Computed values

| formula | space group | system | method | result |
|---|---|---|---|---|
| MgPdAg | P63/mmc | - | r2SCAN meta-GGA | wavelength of the reflectance dip 490 nm; reflectance R(λ_dip) 47 % |
| Co₂TaTe₆ | No. 12 | - | r2SCAN+rVV10 | density of states at the Fermi level with spin-orbit coupling 0.20 per eV per atom |
| BaGd2CrO5 | Immm | - | r2SCAN+U | Ba local moment 0.07 μB; Gd local moment 6.91 μB; Cr local moment -2.26 μB |
| Sc₂MgPt₄Al | No. 123 | - | r2SCAN meta-GGA | Sc 3d PDOS at EF (states/eV/Sc atom) 0.47; Pt 5d PDOS at EF (states/eV/Pt atom) 0.19; Al 3p PDOS at EF (states/eV/Al atom) 0.34 |
| LaMnO₃ (lanthanum manganite) | No. 221 | - | r2SCAN+U | electron occupation of the 5d subshell per lanthanum atom 1.1; occupied La 5d band centre relative to EF -5.19 eV; electron occupation of the 4f subshell per lanthanum atom 0.2; occupied La 4f band centre relative to EF -4.19 eV; electron occupation of the 3d subshell per manganese atom 4.9; occupied Mn 3d band centre relative to EF -4.81 eV |
| AcCuSeS | No. 14 | - | r2SCAN meta-GGA | energy above the convex hull 0.0 meV per atom; cohesive energy 4.86 eV/atom; calculated density 7.12 g/cc; ΔHf (incl. SOC) -1.634 eV/atom |
| C-type ytterbium disilicate | - | - | r2SCAN shifted to the HSE06 gap | direct absorption onset at α = 1 μm⁻¹ 4.80 eV; calculated absorption onset relative to the band gap 0.00 eV; direct absorption onset at α = 10 μm⁻¹ 5.33 eV; direct absorption coefficient at 589 nm 0.00 per μm; ideal solar cell efficiency η (thickness L = 0.5 μm, direct absorption) 0.0 % |
| Zr₆RuIr₅ | No. 10 | - | r2SCAN meta-GGA | hyperbolic bandwidth 0.00 eV; average interband contribution to Im(ε) in the 800–2500 nm range 37 |
| Ba₃Pt₂Zn₃ | No. 63 | - | r2SCAN meta-GGA | resistivity × MFP, worst axis 34.8 ×10⁻¹⁶ Ω m² |
| BaCuPuSe3 | Cmcm | - | r2SCAN+rVV10 | calculated minimum vertical gap between the valence and conduction bands 0.64 eV; calculated band gap including spin-orbit coupling 0.48 eV |
| Mg5Pd2Ga5 | C2/m | - | r2SCAN meta-GGA | DOS at EF 0.27 per eV per atom |
| Li₃RhH₄ | No. 63 | - | r2SCAN meta-GGA | EFG Vzz (Rh) 16.7 ×10²¹ V/m²; rhodium electric field gradient (EFG) asymmetry parameter 0.05 |
| Ra5IrBr5 | C2/m | 193Ir Mössbauer spectrum | r2SCAN+rVV10 | iridium isomer shift referenced to metallic iridium 2.35 mm/s |
| Sr₄MnN₄ | No. 62 | - | r2SCAN meta-GGA | electron effective mass along b 3.8 mₑ; electron effective mass along [100] 11 mₑ |
| Cu₅Cr₂O₂(PO₄)₄ | No. 5 | - | HSE06 hybrid DFT | maximum absolute local magnetic moment on Cr (atomic-sphere integration) 2.39 μB; maximum absolute local magnetic moment on Cu (atomic-sphere integration) 0.79 μB; maximum absolute local magnetic moment on O (atomic-sphere integration) 0.14 μB |
| TaCrFe₄ | No. 164 | - | r2SCAN meta-GGA | μ0M 0.79 T; spin polarisation at the Fermi level 22 % |